Within rev-vdW-DF2, H$_{2}$O on Si-terminated Mo$_{3}$Si(110) with 17.7 O atoms per nm² preadsorbed (supercell area of 1.35 nm²) (remark: the surface itself rearranges; the layer rearranges into a lower form than its reference; the layer has a lower arrangement that the search missed; may include a further rebuilding of the surface) is found to have a shortest O–Si bond length between adsorbate and surface of 1.83 Å and a max. O-H bond length (adsorbate) of 1.02 Å.